First-principles data

Mg on B's site in BN (F-43m) (charge +1, spin 1, about C3v symmetry, nucleus: B with 4 N at 1.55 to 1.57 Å, 2.76 Å from the atom with the most spin, mean of 6 alike) was studied in r2SCAN on HSE06 geometries (remark: probably depends on the cell's size; in a test radical the isotropic part was over 25% off the all-electron value), where its isotropic component of the boron-11 hyperfine interaction equals -2.44 MHz and its ¹¹B anisotropic hyperfine constant b (A∥ = a + 2b) equals 0.18 MHz.